(112̄0) MgYNi₂Si₂ surface (P3̄m1, trigonal), 8.1 Å slab by DFT-r2SCAN => calculated bandgap 0.00 eV
Ga₄NP₂As (P3m1, trigonal) by r²SCAN+D3(BJ)-ATM => DOS within ~0.4 eV of EF 0.050 states/eV per atom
YPtPdIn (F-43m), (110) surface, 11.8 Å film by DFT-PBEsol => surface energy per unit area 1.15 J m-2
Ag₂Fe₂Rh₈AlGa₃ (I4/mmm, tetragonal) by MS1 (remark: doubtful: it includes the strain energy of another functional's geometry) => formation energy -0.43 eV atom⁻¹